{"formula": "ZnCd2Se3", "sg": "Imm2", "case": "(100) facet, outermost layer ZnCd2Se3, subsurface ZnCd2Se3, from the bulk band edges", "xc": "r2SCAN+rVV10", "electron affinity [eV]": 4.75}
{"formula": "SnCdCu2SeS3", "sg": "Cm", "case": "(010) facet, outermost layer half a plane of CuS, subsurface CdSnSeS, from the bulk band edges", "xc": "DFT-r2SCAN", "electron affinity [eV]": 5.39}